DFT results

## Ba3LaO4 (C2/m)
DFT (r2SCAN) results
modulus of elasticity in shear: 43.0 GPa
elastic modulus (E): 110 GPa
Poisson's coefficient ν: 0.28
crystallographic density Dx: 6.40 g cm⁻³
K: 83.4 GPa
universal anisotropic index: 0.04

## TbPaGe2O8 (I-4m2)
DFT (r2SCAN) results
electron mass parallel to the c-axis: 15 m_0

## Sr3Pt2Ga4 (C2/m)
DFT (r2SCAN) results
optical dielectric constant (real part, 633 nm): -2.5
imaginary part of the dielectric function at 633 nm: 15

## Sc4Ir3In (P4/mmm)
DFT (r2SCAN) results
density of electronic states at εF: 0.45 per eV per atom

## FrICl6 (R-3m)
r2SCAN+rVV10 results
B/G: 2.40
longitudinal elastic wave velocity (vl): 2.41 km s⁻¹
vt: 1.25 km s⁻¹
mean sound velocity vm: 1.40 km s⁻¹
TD: 131 K
κL,min: 0.27 W/m·K

## Zr3Ru2 (P4/mmm)
DFT (r2SCAN) results
spectral reflectance R(λ) at 450 nm: 51 %
spectral reflectance R(λ) at 550 nm: 52 %
spectral reflectance R(λ) at 633 nm: 56 %
spectral reflectance R(λ) at 650 nm: 56 %

## URu2Si2 (I4/mmm)
DFT (r2SCAN) results
unscreened Drude plasma frequency ħω_p: 3.59 eV
lowest of the three principal unscreened plasma energies: 3.15 eV
first (lowest) plasmon energy: 17.22 eV
percentage of solar radiation absorbed by an opaque slab: 48 %
daylight transmission at 10 nm thickness: 22 %
hyperbolic bandwidth: 0.00 eV

## La2Co3 (P-3m1)
r2SCAN+rVV10 results
spectral reflectance R(λ) at 450 nm: 54 %
spectral reflectance R(λ) at 550 nm: 58 %
spectral reflectance R(λ) at 633 nm: 54 %
spectral reflectance R(λ) at 650 nm: 54 %